Formula & Space group & Case & Functional & Remark & Result \\
\hline
gas-phase ion-pair dissociation e⁻ + BBr$_3$(CO) → BBr$_2$(CO)⁺ + Br⁻ + e⁻ & - & - & r2SCAN-D4//ωB97X-D3(BJ) & not checked against measurements & thermochemical threshold E$_{th}$(0 K) 7.30 eV \\
surface-bound SiF$_3$I on PtSi (011) in the b < a < c axis setting, Si-terminated & - & - & rev-vdW-DF2 & - & vibrational zero-point energy change accompanying adsorption 0.02 eV; net charge of the adsorbed species by Bader analysis -0.03 e; ΔΦ$_{ads}$ at an area of 1.58 nm² per adsorbate -0.02 eV; highest unscaled harmonic adsorbate frequency ω$_{max}$ 945 cm-1 \\
AlN(10-10), with one NH2 on each top Al and one H on each top N & - & band of the antisymmetric N-H stretch of weakly hydrogen-bonded NH2 bonded to Al (6 modes per cell), 0.9 nm² cell & r2SCAN+rVV10 & - & d$_{avg}$ of the bonds involved in the stretching mode 1.013 Å; Cartesian spring constant between the bonded atoms along the internuclear axis 41.3 eV/Å² \\
gas-phase reaction ReO3(OiPr) → ReO3(OH) + propene & - & - & PBE0-D3(BJ) & not checked against measurements & ΔH‡ (298 K), one step 178.2 kJ/mol; entropy change from reactants to transition state at 298 K and 1 bar, one step 10 J/(mol K) \\
titanium-doped Hf$_{0.5}$Zr$_{0.5}$O$_2$ in the polar Pca2_1 phase, Ti on 6.25% of cation sites & - & ε = 0% (biaxial), (111) film, Hf$_{15}$Zr$_{15}$Ti$_2$O$_{64}$ SQS supercell, uniform P reversal, spacer and polar layers trading places & PBEsol & not checked against measurements; another path to the same state is lower & barrier height for polarization switching 69.1 meV per formula unit \\
substoichiometric polar Pca2_1 HfO$_2$ with uncompensated oxygen vacancies occupying 3.12% of the O sublattice & - & epitaxially constrained to the polar phase's 0% biaxially strained (001) plane, in its own most stable orientation, Hf$_{32}$O$_{62}$ cell & PBEsol & not checked against measurements & ΔE relative to the polar Pca2_1 film 0.0 meV per formula unit \\
dissociative electron attachment to gas-phase RuH$_2$(CO)$_4$ producing RuH$_2$(CO)$_3$⁻ and CO & - & - & PBE0-D3(BJ)//ωB97X-D3(BJ) & not checked against measurements & thermochemical threshold E$_{th}$(0 K) -0.08 eV \\
hexagonal HfCo$_3$B$_2$ & P6/mmm & r2SCAN-optimized geometry & r2SCAN & the lattice has imaginary phonons at 295 K in one or more functionals & specific Sharvin conductance, (0001) plane 0.937 ×10¹⁵ S/m²; specific Sharvin conductance, (10$\bar{1}$0) plane 0.379 ×10¹⁵ S/m²; specific Sharvin conductance, (11$\bar{2}$0) plane 0.378 ×10¹⁵ S/m²; specific Sharvin conductance, (10$\bar{1}$1) plane 0.826 ×10¹⁵ S/m² \\
an isolated pair of neutral Fe and Hf atoms & - & lowest electronic state found, classical scattering by the repulsive part of the potential, Fe striking Hf at rest, by laboratory energy & scalar-relativistic r2SCAN & not checked against measurements & cross-section for nuclear stopping at an energy of 131 eV 180 eV Å²; cross-section for nuclear stopping at an energy of 394 eV 362 eV Å²; cross-section for nuclear stopping at an energy of 1313 eV 717 eV Å²; cross-section for nuclear stopping at an energy of 3939 eV 1200 eV Å² \\
amorphous In-Ga-Zn oxide (In:Ga:Zn = 2:1:1) & - & O atom (bonded to 4 In at 2.07 to 2.29 Å), defect-free, quenched sample 5 & HSE06 on r2SCAN geometries & such values missed their lab check; a learned potential made the glass; the sign means little, as η is near 1 & C_Q(¹⁷O) -1.77 MHz \\
Zn on Hf's site near the interface of amorphous HfO2 on amorphous In3GaZn2O8 & - & 5.8 Å into the amorphous HfO2 from interface 2, at a site bonded to 6 O & HSE06 & one site in one model; this method missed its lab check & isotropic O-17 hyperfine coupling constant of the atom with the largest spin density, charge state -1 -49.9 MHz \\
diamond (carbon) & - & Fe substitutional (FeC), neutral charge state & r2SCAN + T-matrix and Boltzmann transport & this method missed its lab check & κ$_{ph}$ (T = 300 K, n$_{def}$ = 1 × 10¹⁷ cm⁻³) 2320 W/m-K; phonon heat conductivity for 1 × 10¹⁸ defects per cubic centimetre at 300 K 2180 W/m-K; κ$_L$ at 300 K with 1 × 10¹⁹ defects/cm³ 1560 W/m-K; lattice heat conductivity for 1 × 10²⁰ defects per cubic centimetre at 300 K 630 W/m-K \\
Ti substituting for Ga, with H added, near the a-Al$_2$O$_3$/a-InGaZnO$_4$ interface & - & z = 2.2 Å into amorphous InGaZnO$_4$, with z = 0 at interface 1 & r2SCAN & one site in one model; shallow levels aren't counted & most stable charge state over the full E$_F$ range of the a-InGaZnO$_4$ bandgap 2 e \\
IrSi & Pnma & free-standing 0.83 nm thick (100) film, 9 atomic layers, both faces Si-terminated and cut 1.00 Å above the next Ir layer, 300 K, current along [001] & RPBE on rescaled r2SCAN geometries & not checked against measurements & ballistic electrical conductance per unit width with a rigid -0.2 eV shift of the Fermi level 7.18 G₀/nm; ballistic electrical conductance per unit width with a rigid -0.1 eV shift of the Fermi level 6.20 G₀/nm; ballistic electrical conductance per unit width with a rigid +0.1 eV shift of the Fermi level 6.09 G₀/nm; ballistic electrical conductance per unit width with a rigid +0.2 eV shift of the Fermi level 6.00 G₀/nm \\
a-Ga$_2$O$_3$ & - & O atom (bonded to 3 Ga; 3.23 Å from the defect) at interstitial H (charge +1; as a hydroxyl; nearest metals Ga at 2.2 Å, Ga at 2.3 Å, Ga at 2.6 Å, Ga at 2.9 Å and Ga at 2.9 Å) & HSE06 on r2SCAN geometries & such values missed their lab check; a learned potential made the glass; includes a lasting rearrangement of the glass & C_Q(¹⁷O) 6.39 MHz \\
HfZrO4 & Pc & Pt on Hf's site, polar orthorhombic phase, Hf and Zr in alternate (001) planes, charge -2, atom: O with 2 Zr at 2.06 to 2.10 Å and 1 Hf at 2.14 Å, 2.9 Å from the defect & r2SCAN & - & ground-state q$_{Bader}$(O) -1.27 e; shift in the QTAIM atomic charge of O from its value in the defect-free crystal 0.07 e \\
GaN(10$\bar{1}$0) with coadsorbed NH$_2$ (one on each surface Ga) and H (one on each surface N) & - & etch step *NH + HCl(g) → Cl (on 1 Ga) + *NH-H (HCl splitting its H-Cl bond), simulation cell of 0.99 nm² & r2SCAN+rVV10 & the saddle covers only a later part of the step & zero-point correction to the activation barrier (from the start of the path) 0.03 eV; ΔZPE (separated reactants → TS) 0.15 eV \\
cubic Cu (copper) & Fm$\bar{3}$m & cleavage along a (111) plane doped with Sb at Cu sites, antimony sheet concentration 4.52/nm², equivalent to 1 in every 4 primitive planar cells, neutral supercell, split at an interlayer distance of 2.06 Å & r2SCAN & this method missed its lab check & change in relaxed work of separation per Sb atom (bulk-to-surface segregation energy, negative if embrittling) -2.09 eV; relative change in relaxed work of separation with respect to the pure crystal -48.2 % \\
zinc-blende-type Al$_{0.83}$Sc$_{0.17}$N alloyed with Gd at a cation fraction of 12.5% & - & zero pressure, one Al$_{34}$Sc$_8$Gd$_6$N$_{48}$ SQS & r2SCAN+rVV10 & - & mean Bader charge on Al atoms 2.48 e; mean Bader charge on Sc atoms 1.86 e; mean Bader charge on Gd atoms 1.83 e; mean Bader charge on N atoms -2.29 e \\
aqueous conversion of [Al(C4H4O6)(H2O)4]⁺ (octahedral, singlet, ligand bound by 1 alcohol O and 1 carboxyl O, protonated at alcohol O and carboxyl O) to [Al(C4H4O6)(H2O)3]⁺ (octahedral, singlet, ligand bound by 1 alcohol OH and 2 carboxyl O, protonated at alcohol O and coordinated alcohol O) & - & balanced by liquid water; ligand, in any protonation state: L-tartrate & LC-ωPBE-D3(BJ)/SMD//B3LYP-D4 with no outer waters & not checked against measurements & standard ΔG at 25 °C 2.5 kJ/mol \\
3-atom titanium nucleus on clean WC(0001) (W-terminated) & - & most stable horizontal arrangement & r2SCAN+rVV10 & - & smallest Ti-Ti separation within the cluster 2.98 Å; shortest distance to a surface W atom 2.68 Å; cluster charge by Bader (QTAIM) partitioning 1.97 e; net Hirshfeld spin moment of the cluster 1.5 μB; adhesion energy of the cluster to the support, without cluster relaxation energy (positive = attractive) 11.36 eV \\
polar orthorhombic (Pca21) HfO2 with Ce on 12.5% of the cation sites & - & (001) film at +2% biaxial strain, one quasi-random Hf28Ce4O64 cell, single domain, axis 1 the long one and 3 along the polarization as counted from fluorite & PBEsol & not checked against measurements & substrate-clamped piezoelectric constant d$_{33}$,f in the out-of-plane direction -6.59 pm/V \\
a-InGaZnO$_4$ & - & O atom (bonded to 1 In and 2 Zn; to 1 In, 1 Ga and 2 Zn without the defect; 3.88 Å from the defect) at an O vacancy (charge 0; the missing O was bonded to 1 In, 1 Ga and 1 Zn; nearest metals In at 1.8 Å, Zn at 1.9 Å, Ga at 2.3 Å, In at 2.9 Å and In at 3.5 Å) & r2SCAN & such values missed their lab check; a learned potential made the glass & C_Q(¹⁷O) -2.67 MHz; quadrupole asymmetry parameter η 0.61 \\
gaseous W(CO)4 & - & name: tetracarbonyltungsten & ωB97M-V//ωB97X-D3(BJ) & not checked against measurements & IP_vert 8.03 eV; vertical electron affinity 1.71 eV; adiabatic electron affinity E$_{ea}$ 1.85 eV; negative-ion vertical detachment energy 1.99 eV \\